Simulation summary

[PBEsol] TaVC2 (110) surface (P4/mmm, tetragonal), 4.3 Å slab: DOS near EF (about ±0.2 eV) = 0.485 states/eV per atom